{"compound": "gaseous Li(OAc)⁻", "system": "doublet, anion of: (acetato)lithium", "method": "ωB97X-D3(BJ)", "remark": "more diffuse functions might bind the anion more", "central atom–ligand distance d(Li–O) [Å]": 1.927, "O-Li-O bond angle [degrees]": 70}
{"compound": "gas-phase oxidative addition of SiH2Cl2 to PtCl2(CO)2 to form PtH(SiHCl2)Cl2(CO)2", "method": "ωB97M-V//ωB97X-D3(BJ)", "Eckart κ(T) for the highest transition state at T = 100 °C": 1, "Eckart κ(T) for the highest transition state at T = 200 °C": 1, "Eckart κ(T) for the highest transition state at T = 300 °C": 1, "Eckart κ(T) for the highest transition state at T = 400 °C": 1}
{"compound": "the third transition state in the aqueous cleavage of the Si-N bond of Si(NH2)3-NHBH2 (a cluster model of SiBN) by HF2⁻", "system": "3 further explicit waters, etchant at 1 mol/L, associative path; at this point: Si-N breaks and H transfer", "method": "B3LYP-D4/C-PCM", "silicon–nitrogen separation along the bond to the leaving group [Å]": 1.995, "absolute value of the imaginary frequency [1/cm]": 617}
{"compound": "c-Si", "system": "substitutional tellurium atom, most stable geometry for each charge state", "measured": "Si (Fd-3m): defect level above the valence band 0.73 eV (for Te, double donor, Te+/Te2+ (A-center), optical threshold, approximate, photo-ESR)", "method": "r2SCAN", "ε(+2/+1) − Ev [eV]": 0.39, "∂(ε(+2/+1) − E_VBM)/∂P [meV/GPa]": -7, "pressure coefficient of the depth of the (+2/+1) charge transition level below the conduction band edge [meV/GPa]": -10}
{"compound": "rutile SnO2", "system": "carbon-on-tin substitution, using elemental reference phases for the atomic chemical potentials", "method": "rev-vdW-DF2 with HSE06 band edges", "remark": "not checked against measurements", "formation energy with the Fermi level at midgap [eV]": 5.06, "ground-state defect charge for EF − EV = Eg/2 [e]": 0.00}
{"compound": "the reaction RhCl* → Rh* + Cl* on Rh(211)", "method": "RPBE//rev-vdW-DF2", "remark": "this method puts whole depositions too far uphill", "reaction energy at infinite separation of the adsorbed species [eV]": -0.10}
{"compound": "gaseous HfCl3(NHtBu)", "system": "name: (tert-butylamido)trichlorohafnium", "method": "binary-encounter-Bethe (BEB) theory on Hartree-Fock orbitals with an ωB97M-V threshold", "remark": "not checked against measurements; Hartree-Fock's electronic state may differ from DFT's", "total ionization cross section at an incident electron energy of 10 eV [Å²]": 0.0878, "total ionization cross section at an incident electron energy of 12 eV [Å²]": 0.366, "total ionization cross section at an incident electron energy of 15 eV [Å²]": 2.25, "total ionization cross section at an incident electron energy of 20 eV [Å²]": 8.02, "total ionization cross section at an incident electron energy of 30 eV [Å²]": 16.2, "total ionization cross section at an incident electron energy of 50 eV [Å²]": 23.0}
{"compound": "bare hexagonal La2O3(0001)", "system": "C atom (in C2H6N; bonded to 3 H and N, and to La of the surface; C-N 1.47 Å, C-surface La 3.06 Å) of the adsorbed product of the step Hf(NMe2)4 → Hf(NMe2)3* + NMe2*, coverage 0.83 per nm²", "method": "PBEsol ΔSCF on r2SCAN+rVV10 geometries", "remark": "not checked against measurements; the product may have lower forms; a little less sure, as it converged slowly", "ΔEB(C 1s) vs. C bonded to 3 H and 1 N in Hf(NMe2)4(g) [eV]": -1.21}
{"compound": "clean Co(0001) surface", "system": "surface Co atom (bonded to 9 Co, and to Si and Cl of the adsorbate; 0.1 Å above the adsorbate-free surface's top heavy atom) beside reacted SiHCl3 (split into Cl2Si (on Co), H (on Co) and Cl (on Co)), coverage 1.19 × 10¹⁴ cm⁻²", "method": "r2SCAN on r2SCAN+rVV10 geometries", "remark": "other products may be lower", "Q_Bader of Co (ground state) [e]": 0.10, "Bader charge on core-ionised Co, counting the hole's positive charge [e]": -0.01, "ground-state μ_spin(Co) [μ_B]": 1.81, "Co local magnetic moment (spin part, with core hole) [μ_B]": 0.50}
{"compound": "ZrO2 (polar orthorhombic, Pca2_1) co-doped with Y on 12.5% and Ce on 6.25% of cation sites, with charge-compensating vacancies on 3.12% of the O sublattice", "system": "zero stress, single Zr26Y4Ce2O62 SQS, lowest-energy unconstrained switching path found, 32 f.u. reversed", "method": "HSE06 on r2SCAN+rVV10 geometries", "remark": "the polar phase is strongly distorted", "theoretical energy band gap (at the transition state) [eV]": 3.57}
{"compound": "Zr-alloyed BaTiO3 perovskite with 3 Zr on the Ti sublattice per 8 formula units", "system": "one quasi-random cell, stress-free, space group Cm, pseudocubic axes a ≤ b ≤ c, single domain at 0 K and fixed strain", "method": "PBEsol", "remark": "the same calculation in r2SCAN+rVV10 missed its lab check; the cell is polar, so this may be a frozen ferroelectric's response", "a-axis relative permittivity between −1 and +1 MV/cm": 59.2, "induced dipole moment per unit volume along a at 1 MV/cm (stiffer bias polarity) [μC/cm²]": 4.96, "energy storage density at 1 MV/cm along the a axis, in the stiffer sense [J/cm³]": 2.41, "induced polarization P_ind (1 MV/cm, E ∥ a, softer sense) [μC/cm²]": 5.34, "energy storage density (ESD) at 1 MV/cm in the softer of the ±a directions [J/cm³]": 2.68}
{"compound": "molecular O2 interstitial defect in amorphous GaZnO (Ga/Zn = 1/5)", "system": "site beside a cavity, triplet O2 when q = 0, metal-bonded through only one O, O–Zn bond length 2.47 Å", "method": "DD-PBE0", "remark": "a learned potential made the glass; not checked against measurements, and a related check on crystals missed; one site in one model", "Ec − ε(0/-1) [eV]": 1.43}
{"compound": "α-BeO", "system": "nickel-on-beryllium substitution", "method": "DD-RSH-CAM", "remark": "less sure for a partly filled d or f shell; the carriers may be the host's own; a charge may not be stable; the host's gap may be too wide; this method missed its lab check", "ε(+2/+1) − Ev [eV]": 0.80, "Ec − ε(+2/+1) [eV]": 10.87}
{"compound": "α-cristobalite SiO2(101) surface with 4.9 single silanols/nm²", "system": "etch step (*O)3ZrF + HCl(g) → (*O)2ZrClF···*OH (HCl adding across the Zr-O back bond; Zr in place of the reacting Si atom), supercell cross-section 1.63 nm²", "method": "HSE06-D3(BJ)//r2SCAN+rVV10", "remark": "r2SCAN+rVV10 missed its lab check on barriers", "ΔETS vs. isolated reactants [eV]": -0.18, "energy barrier for the reverse reaction [eV]": 0.50}
{"compound": "Si(001)-(2×1)-Cl surface", "system": "reaction Ge2H6(g) + Cl* → GeH3* + GeH3Cl(g) (exchange with a surface group; the two bonds swap partners) at a surface Ge atom next to Si, periodic surface cell, 2.36 nm²", "method": "rev-vdW-DF2//r2SCAN+rVV10", "remark": "not checked against measurements; includes a rearrangement after desorption", "desorption energy of the gas-phase product [eV]": -0.14}
{"compound": "H_i defect in amorphous Ga-Zn oxide, cation ratio Ga:Zn = 1:2", "system": "averaged over samples, EF at the CBM, relative to ½H2", "method": "r2SCAN", "remark": "a learned potential made the glass; the activation energy is too high, to judge by measurements", "formation energy of the most stable site plus percolation barrier for migration, charge +1 [eV]": 0.43}
{"compound": "an isolated pair of neutral Al and Tc atoms", "system": "lowest electronic state found, relative to the separate atoms", "method": "scalar-relativistic CCSD(T)", "remark": "not checked against measurements", "two-body interaction energy at 1.2 Å separation [eV]": 40.43, "two-body interaction energy at 1.3 Å separation [eV]": 25.88, "two-body interaction energy at 1.4 Å separation [eV]": 16.45, "two-body interaction energy at 1.6 Å separation [eV]": 5.873, "two-body interaction energy at 1.8 Å separation [eV]": 1.306, "two-body interaction energy at 2 Å separation [eV]": -0.662}
{"compound": "gas-phase dissociative electron attachment e⁻ + TaCl(OMe) → TaCl + OCH3⁻", "method": "r2SCAN-D4//ωB97X-D3(BJ)", "remark": "not checked against measurements; a ground state's spin is unsure", "thermodynamic threshold (T = 0 K) [eV]": 4.17}
{"compound": "hexagonal Ru", "space_group": "P63/mmc, No. 194", "system": "free-standing (10-10) nanofilm (thickness 0.23 nm), 2 atomic planes, top and bottom Ru-terminated and truncated 0.78 Å above the next plane, [1-210] transport at 300 K", "method": "r2SCAN", "remark": "not checked against measurements; the relaxation wasn't fully converged; magnetic here, unlike the bulk, perhaps spuriously", "width-normalised ballistic conductance for a chemical potential shift of -0.2 eV [G₀/nm]": 6.16, "width-normalised ballistic conductance for a chemical potential shift of -0.1 eV [G₀/nm]": 6.18, "width-normalised ballistic conductance for a chemical potential shift of +0.1 eV [G₀/nm]": 6.09, "width-normalised ballistic conductance for a chemical potential shift of +0.2 eV [G₀/nm]": 6.46}
{"compound": "CsCl-type RhBe", "system": "at the r2SCAN equilibrium geometry", "method": "PBEsol + Boltzmann transport with a constant mean free path", "remark": "the same calculation in r2SCAN missed its lab check", "apparent carrier density 1/(e·abs(⟨RH⟩)) at 295 K [×10²² cm⁻³]": 4.50, "Hall mobility μH at 295 K per nanometer of mean free path [cm²/(V s)]": 2.63}
{"compound": "RuCp2 adsorbed on bare RuAl(110)", "system": "1.00 intact molecules per nm²", "method": "rev-vdW-DF2", "remark": "the same calculation in r2SCAN+rVV10 missed its lab check; at best metastable, as a reacted form is lower in r2SCAN+rVV10", "E_ads (negative for stable adsorption) [eV]": -0.82}
{"compound": "Pb atom inserted into amorphous Si3N4", "system": "EF halfway between the valence and conduction band edges", "method": "HSE06 on r2SCAN geometries", "remark": "not checked against measurements; a learned potential made the glass; no lower charge was tried; the guest binds to a flaw of the glass in some cells", "stable charge state q [e]": 0.00}
{"compound": "amorphous As2Se3", "system": "reaction As-Se + H2O → As-OH + H-Se of one molecule with one As-Se bond, at one 2.4 Å bond picked as typical, with the attacked As bonded to 3 Se, and the leaving Se to 1 Se and 1 As at an angle of 97° to the bond", "method": "PBE0-D3(BJ) on r2SCAN+rVV10 geometries", "remark": "a learned potential made the glass", "theoretical Eg (Γ point, unreacted cell without the molecule) [eV]": 2.72, "theoretical supercell band gap at Γ with the unreacted molecule nearby [eV]": 2.69, "theoretical band gap Eg at Γ for the transition structure [eV]": 2.57, "theoretical band gap Eg of the simulation cell (Γ point, product) [eV]": 2.71}
{"compound": "monoclinic ZrO2", "system": "oxygen monovacancy, charge -1, spin 1/2, on the O site with 4 Zr at a mean 2.21 Å, about C1 symmetry, nucleus: Zr with 6 O at 2.03 to 2.32 Å, 3.31 Å from the atom with the most spin", "method": "DD-PBE0 on HSE06 geometries", "remark": "hardly checked against measurements for such a metal; the orbital term is left out, and may be large; the isotropic part lacks core polarization", "⁹¹Zr dipolar hyperfine term T (A∥ = a_iso + 2T) [MHz]": 3.48}